First-principles data

* ThW₂SiC (Cmcm, orthorhombic), interstitial H atom (Hᵢ): DFT (r2SCAN) binding energy of one added H atom -0.25 eV, volume that one added H atom takes up 1.5 Å³, change of the cell's net moment with one H atom added 0.00 μB
* NaBiTe₂ (R-3m, rhombohedral), interstitial H atom (Hᵢ): r2SCAN+rVV10 binding energy of one added H atom -1.56 eV, volume that one added H atom takes up 12.7 Å³, change of the cell's net moment with one H atom added 0.93 μB
* Ni₆RuZn (I4₁/amd, tetragonal), interstitial H atom (Hᵢ): DFT (r2SCAN) binding energy of one added H atom -0.07 eV, volume that one added H atom takes up 1.8 Å³, change of the cell's net moment with one H atom added -2.08 μB, net moment lost on adding one H atom 2.08 μB
* Ir₃Si (I4/mcm, tetragonal), interstitial H atom (Hᵢ): BEEF-vdW binding energy of one added H atom -0.79 eV, volume that one added H atom takes up 3.0 Å³, change of the cell's net moment with one H atom added 0.00 μB
* NiIr₃Si₄ (Pm, monoclinic), interstitial H atom (Hᵢ): DFT (r2SCAN) (remark: in a cell of 16 atoms) binding energy of one added H atom -0.48 eV, volume that one added H atom takes up 3.4 Å³
* Lu₅MgAl₅SiO₁₈ (P2₁, monoclinic), interstitial H atom (Hᵢ): DFT (r2SCAN) binding energy of one added H atom -3.61 eV, volume that one added H atom takes up 3.1 Å³
* La₃SmNi₄ (Pm, monoclinic), interstitial H atom (Hᵢ): DFT (r2SCAN) (remark: 4f moments left out) binding energy of one added H atom 0.60 eV, volume that one added H atom takes up 1.7 Å³, change of the cell's net moment with one H atom added 0.00 μB
* Mo₂Be₃Si (P4₃32, cubic), interstitial H atom (Hᵢ): DFT (r2SCAN) binding energy of one added H atom -1.10 eV, volume that one added H atom takes up 2.9 Å³, change of the cell's net moment with one H atom added 0.00 μB
* NiZnAs (Pnma, orthorhombic), interstitial H atom (Hᵢ): DFT (r2SCAN) binding energy of one added H atom -0.64 eV, volume that one added H atom takes up 5.6 Å³, change of the cell's net moment with one H atom added 0.00 μB
* spinel tin nitride (Fd-3m, cubic), interstitial H atom (Hᵢ): DFT (r2SCAN) binding energy of one added H atom -1.28 eV, volume that one added H atom takes up 10.5 Å³, change of the cell's net moment with one H atom added 0.00 μB
* ZrPd2 (I4/mmm), interstitial H: DFT (r2SCAN) binding energy of one added H atom 0.07 eV, volume that one added H atom takes up 2.4 Å³, change of the cell's net moment with one H atom added 0.00 μB
* Zr₂Pd₉Hg (P4/mmm, tetragonal), interstitial H atom (Hᵢ): DFT (r2SCAN) binding energy of one added H atom 0.24 eV, volume that one added H atom takes up 2.2 Å³, change of the cell's net moment with one H atom added 0.00 μB
* ZrTi₃₅N₄₂ (P1, triclinic), interstitial H atom (Hᵢ): DFT (r2SCAN) binding energy of one added H atom 1.26 eV, volume that one added H atom takes up -0.9 Å³, change of the cell's net moment with one H atom added 0.00 μB
* LiZr2Pd2 (I4/mmm), interstitial H: DFT (r2SCAN) binding energy of one added H atom 0.70 eV, volume that one added H atom takes up 3.1 Å³, change of the cell's net moment with one H atom added 0.00 μB
* neodymium hexaboride (NdB₆) (Pm-3m, cubic), interstitial H atom (Hᵢ): DFT (PBEsol) (remark: 4f moments left out) binding energy of one added H atom -1.36 eV, volume that one added H atom takes up 3.0 Å³, change of the cell's net moment with one H atom added 0.00 μB
* TiCo₂Be (Fm-3m, cubic), interstitial H atom (Hᵢ): DFT (r2SCAN) binding energy of one added H atom -0.31 eV, volume that one added H atom takes up 4.2 Å³, change of the cell's net moment with one H atom added 0.26 μB
* magnesium chromite (MgCr₂O₄) (Fd-3m, cubic), interstitial H atom (Hᵢ): r2SCAN+U binding energy of one added H atom -2.26 eV, volume that one added H atom takes up 6.4 Å³, change of the cell's net moment with one H atom added 1 μB
* RhPtSiAs (Pmn2₁, orthorhombic), interstitial H atom (Hᵢ): DFT (r2SCAN) binding energy of one added H atom -1.20 eV, volume that one added H atom takes up 4.7 Å³, change of the cell's net moment with one H atom added 0.00 μB
* Hf5Au10Zn3In2 (I4/mmm), interstitial H: DFT (r2SCAN) binding energy of one added H atom -0.66 eV, volume that one added H atom takes up 4.0 Å³, change of the cell's net moment with one H atom added 0.00 μB
* WReCo₂P₂ (Pmn2₁, orthorhombic), interstitial H atom (Hᵢ): DFT (r2SCAN) binding energy of one added H atom -1.29 eV, volume that one added H atom takes up 3.0 Å³, change of the cell's net moment with one H atom added 0.66 μB
* β-iron monoboride (Pnma, orthorhombic), interstitial H atom (Hᵢ): DFT (r2SCAN) binding energy of one added H atom -1.35 eV, volume that one added H atom takes up 2.3 Å³, change of the cell's net moment with one H atom added 0.08 μB, net moment lost on adding one H atom -0.08 μB
* Sr6Mg19Al4 (F-43m), interstitial H: DFT (r2SCAN) binding energy of one added H atom 0.85 eV, volume that one added H atom takes up -10.4 Å³, change of the cell's net moment with one H atom added -1.02 μB
* Be₂SnSiN₄ (Pc, monoclinic), interstitial H atom (Hᵢ): DFT (r2SCAN) binding energy of one added H atom -2.31 eV, volume that one added H atom takes up 9.8 Å³, change of the cell's net moment with one H atom added 0.94 μB
* Lu₁₅In₄ZrN₂₀ (R3m, rhombohedral), interstitial H atom (Hᵢ): DFT (r2SCAN) binding energy of one added H atom -0.92 eV
* Ti₆Ta₂C₇ (Fm-3m, cubic), interstitial H atom (Hᵢ): DFT (r2SCAN) binding energy of one added H atom 0.79 eV, volume that one added H atom takes up 0.1 Å³, change of the cell's net moment with one H atom added 0.00 μB
* Mg3Pd13Si2 (P4/mmm), interstitial H: DFT (r2SCAN) binding energy of one added H atom 0.51 eV, volume that one added H atom takes up 2.0 Å³, change of the cell's net moment with one H atom added 0.00 μB
* SrAg₂Si₂ (I4/mmm, tetragonal), interstitial H atom (Hᵢ): r2SCAN+rVV10 binding energy of one added H atom -0.39 eV, volume that one added H atom takes up 4.9 Å³, change of the cell's net moment with one H atom added 0.00 μB
* Hf₃Zr₅N₈ (R-3m, rhombohedral), interstitial H atom (Hᵢ): DFT (r2SCAN) binding energy of one added H atom -1.26 eV, volume that one added H atom takes up 3.1 Å³, change of the cell's net moment with one H atom added 0.00 μB
* Ni₄Si₇P (P-43m, cubic), interstitial H atom (Hᵢ): DFT (r2SCAN) binding energy of one added H atom -1.26 eV, volume that one added H atom takes up 4.3 Å³, change of the cell's net moment with one H atom added 0.00 μB
* Ni₃BeSi₂ (Pnma, orthorhombic), interstitial H atom (Hᵢ): DFT (r2SCAN) binding energy of one added H atom -0.05 eV, volume that one added H atom takes up 4.7 Å³, change of the cell's net moment with one H atom added 0.00 μB
* W28Mo3N48 (P31m), interstitial H: DFT (r2SCAN) binding energy of one added H atom 2.25 eV, volume that one added H atom takes up 0.0 Å³, change of the cell's net moment with one H atom added -1.45 μB
* FePt8 (I4/mmm), interstitial H: DFT (r2SCAN) binding energy of one added H atom -0.55 eV, volume that one added H atom takes up 4.1 Å³, change of the cell's net moment with one H atom added -0.02 μB, net moment lost on adding one H atom 0.02 μB